Calculated properties

wurtzite GaN with Zn on 8.33% of the cation sites and Zr on 8.33% of the cation sites, (0001) film at -2% biaxial strain, one quasi-random Ga40Zn4Zr4N48 cell by r²SCAN+rVV10 → mean interatomic distance from Ga to its bonded neighbors 1.931 Å, mean interatomic distance from Zr to its bonded neighbors 2.043 Å